DFT results

## Mg3Te2Br2 (space group P-3m1)
DFT-HSE06 results
calculated bandgap energy: 0.00 eV

## HfIrSn (space group F-43m, No. 216)
DFT-r2SCAN results
B0: 159 GPa